Computed values

At the r²SCAN with spin–orbit coupling level, Co2Al3 (I4/mmm) shows a magnetic anisotropy constant of -0.13 MJ/m³ and a magnetic anisotropy energy of -0.024 meV per magnetic atom.
At the r²SCAN with HSE06 band edges level, a calcium interstitial in orthorhombic ZrCa2O4 (Pbam, orthorhombic) (at the chemical potential limit most favorable to the defect) (remark: further charges may be stable) shows a formation energy with Fermi level at valence band top (charge +1) of 0.01 eV.
According to r2SCAN, trigonal IrTlNaF6 (P-31c, trigonal) has a field gradient Vzz (Ir) of 45.2 ×10²¹ V/m², a field gradient's asymmetry (Ir) of 0.00, a quadrupole coupling size (Ir) of 891 MHz, a highest NQR line (Ir) of 446 MHz and a field gradient's asymmetry (F) of 0.24.
At the HSE06 with spin–orbit coupling level, holes in rucklidgeite (PbBi2Te4) (R-3m) shows a highest power factor over relaxation time (900 K) of 74 ×10¹⁰ W/(m K² s).
At the r2SCAN level, hexagonal close-packed osmium shows a least unscreened plasma energy over polarisations of 8.08 eV, a lowest plasmon of 14.01 eV and a width of hyperbolic range of 0.25 eV.
At the r²SCAN+rVV10 level, the 197Au Mössbauer spectrum of orthorhombic VAuRb2S4 (Fddd, orthorhombic) shows a quadrupole splitting (Au) of -1.55 mm/s, a field gradient Vzz (Au) of -14.5 ×10²¹ V/m² and a field gradient's asymmetry (Au) of 0.12.
At the r2SCAN level, rhombohedral IrPr2K2O7 (R-3c, rhombohedral) shows a quadrupole coupling size (Ir) of 107 MHz and a highest NQR line (Ir) of 53.5 MHz.
At the HSE06 level, a selenium vacancy in monoclinic HgCu2SiTe2Se2 (C2, monoclinic) shows a transition level above valence band (0/-1) of 0.64 eV and a transition level below conduction band (0/-1) of 0.20 eV.
According to r²SCAN+rVV10 shifted to the HSE06 gap, CsVSeS2 (P-1) has a refractive index at long wavelengths of 2.60, an electronic permittivity of 6.84, a refractive index at 589 nm of 3.23, a birefringence at long wavelengths of 0.690, a birefringence at 589 nm of 1.279 and an onset of direct absorption at 1 per μm of 1.75 eV.
According to r2SCAN, tetragonal Sn4Pd3IrCa2 (P-4m2, tetragonal) has a field gradient Vzz (Ir) of -3.63 ×10²¹ V/m² and a field gradient's asymmetry (Ir) of 0.00.
At the r2SCAN level, Y2ZnGe2 (C2/m) shows a field gradient's asymmetry (Zn) of 0.66.
At the r²SCAN+rVV10 level, the 193Ir Mössbauer spectrum of triclinic IrY6I10 (P-1, triclinic) shows a quadrupole splitting (Ir) of 7.56 mm/s, a field gradient Vzz (Ir) of 49.0 ×10²¹ V/m² and a field gradient's asymmetry (Ir) of 0.05.
According to r2SCAN, rhombohedral Zn2PtBa (R-3m, rhombohedral) has a field gradient Vzz (Pt) of 17.5 ×10²¹ V/m² and a field gradient's asymmetry (Pt) of 0.00.
According to GW (G0W0@r²SCAN), tetragonal ordered CuIn0.5Al0.5Te2 (I-4, tetragonal) has a theoretical band gap of 1.60 eV.
At the r²SCAN with HSE06 band edges level, cobalt substituting for tantalum in monoclinic TaInSr2O6 (C2/m, monoclinic) (at the chemical potential limit most favorable to the defect) shows a formation energy with Fermi level at valence band top (charge +3) of -0.76 eV, a formation energy with Fermi level at valence band top (charge +2) of -0.06 eV and a formation energy with Fermi level at valence band top (charge +1) of 0.68 eV.
According to r²SCAN with spin–orbit coupling, cubic Ir3Co (Pm-3m, cubic) has a magnetic anisotropy constant of 7.65 MJ/m³ and a magnetic anisotropy energy of 2.6 meV per magnetic atom.
According to r²SCAN with spin–orbit coupling, tetragonal ZnPtPdNi (I-4m2, tetragonal) has an orbital moments (spins along c, Pd) of -0.005 μB, an orbital moments (spins along c, Pt) of 0.091 μB, an orbital moments (spins along a, Ni) of 0.046 μB and an orbital moments (spins along a, Pd) of 0.009 μB.
At the r2SCAN level, orthorhombic Zn2IrCa (Cmcm, orthorhombic) shows a field gradient Vzz (Ir) of 3.07 ×10²¹ V/m² and a field gradient's asymmetry (Ir) of 0.80.
According to HSE06, a random mixed crystal of SrHf0.75Zr0.25O3 (Pnma, orthorhombic) has a theoretical gap bowing of 0.32 eV.
According to r²SCAN+rVV10, C2/m Ni3Sn4(100)/Pnma LaBO3(100) (remark: this method failed a lab check: work of separation) has a work of separation of 0.90 J/m².
According to r2SCAN, the 193Ir Mössbauer spectrum of tetragonal IrNi6Mn (P4/mmm, tetragonal) has a quadrupole splitting (Ir) of 0.54 mm/s, a field gradient Vzz (Ir) of 3.53 ×10²¹ V/m² and a field gradient's asymmetry (Ir) of 0.00.
According to HSE06 with spin–orbit coupling, valence-band holes in rhombohedral Pb5I2F8 (R3m, rhombohedral) has a highest power factor over relaxation time (300 K) of 3.0 ×10¹⁰ W/(m K² s), a highest power factor over relaxation time (600 K) of 8.7 ×10¹⁰ W/(m K² s) and a highest power factor over relaxation time (900 K) of 16 ×10¹⁰ W/(m K² s).
According to r²SCAN+rVV10, Zn(0001) on Ga2O3(010) (β-gallia structure) (remark: this method failed a lab check: a work of adhesion's change between two substrates) has a contact angle of 32 degrees.
According to r2SCAN, hexagonal CrBeNd3S7 (P6_3, hexagonal) has a mean field temperature without 4f moments of 170 K and a Curie Weiss temperature without 4f moments of -142 K.
According to r²SCAN+U, NaV4O10 (P-1) has an electron mass (at 5° from [110]) of 3.6 m_e and an electron mass (at 16° from [1−10]) of 8.9 m_e.
According to r2SCAN, orthorhombic IrRh4Ni (Cmc2_1, orthorhombic) has a field gradient's asymmetry (Ni) of 0.65, a field gradient Vzz (Ir) of 2.68 ×10²¹ V/m² and a field gradient's asymmetry (Ir) of 0.89.
According to r²SCAN with spin–orbit coupling, Cr2CoIr (P4/mmm) has a magnetic anisotropy constant of 2.54 MJ/m³, a magnetic anisotropy energy of 0.27 meV per magnetic atom, a magnetic anisotropy field of 27 T, a magnetic hardness parameter of 7.51 and a bound on the energy product of 11 kJ/m³.
At the r2SCAN level, α-copper(II) diphosphate (for T = 300 K) shows a lattice thermal conductivity (a) of 2.6 W/(m K), a lattice thermal conductivity (b) of 4.4 W/(m K) and a lattice thermal conductivity (c) of 3.3 W/(m K).
At the r²SCAN with spin–orbit coupling level, rhombohedral GaRh4Mn2Ge (R-3m, rhombohedral) shows a magnetic anisotropy constant of -0.024 MJ/m³ and a magnetic anisotropy energy of -0.0081 meV per magnetic atom.
According to r²SCAN with spin–orbit coupling, rhombohedral Zn8VZr3 (R3m, rhombohedral) has a magnetic anisotropy constant of -0.0026 MJ/m³ and a magnetic anisotropy energy of -0.0031 meV per magnetic atom.
According to r2SCAN, orthorhombic Au2Ag (Immm, orthorhombic) has a colour CIELAB (a*) of 3.
According to HSE06, oxygen substituting for antimony in cubic Cu3Tb3Sb4 (I-43d, cubic) (remark: 4f levels left out) has a transition level above valence band (+1/0) of 0.22 eV and a transition level below conduction band (+1/0) of 0.36 eV.